1. LiTi7N8 (Pmmm), neutral N vacancy: DFT-r2SCAN net moment change per monovacancy (ΔM_vac) 0.00 μ_B
2. orthorhombic Hf1 O6 Sn2 (Pbcn): DFT-r2SCAN enthalpy of formation -2.49 eV/atom
3. (2-1-12)-oriented trigonal Bi2 Ca1 O6 surface (P-31m): DFT-r2SCAN γ_surf 0.83 J/m^2
4. tetragonal C2 Si1 V5 (I4/mcm), dilute Ag impurity: DFT-r2SCAN solution enthalpy ΔH_sol of silver 2.61 eV, dissolution energy of silver at saturation 2.61 eV, relaxation volume of the Ag solute 6.5 Å³
5. (131)-oriented orthorhombic Mg2 Rh3 Sn1 surface (Cmmm): DFT-r2SCAN work function Φ 4.37 eV
6. rhombohedral In1 Sb1 Te3 (R3m): DFT-HSE06 calculated smallest direct gap 0.87 eV, calculated Eg^SOC 0.14 eV
7. half-Heusler MgNiSb (F-43m), (110) surface, no spin: DFT-r2SCAN γ_surf 1.10 J/m^2
8. (20-21)-oriented hexagonal In1 Pt2 Sn2 surface (P63/mmc): DFT-r2SCAN γ_surf 0.94 J/m^2
9. orthorhombic K2 Pt1 Te2 (Immm): r2SCAN+rVV10 crystallographic density Dx 5.53 g cm⁻³, energy above the lowest-energy combination of other phases -48 meV/atom, cohesive energy (E_coh) 3.53 eV/atom
10. moganite (SiO2) (C2/c): DFT-r2SCAN incompressibility 26 GPa; vs experiment: SiO2 (phase not stated): bulk modulus 38 GPa (silica)
11. (10-10)-oriented hexagonal Cs6 K7 surface (P63/mmc): r2SCAN+rVV10 γ_surf 0.12 J/m^2
12. Sn8(CNTe)(SCN)7F8 (Cm): HSE06+D3 calculated band gap 3.35 eV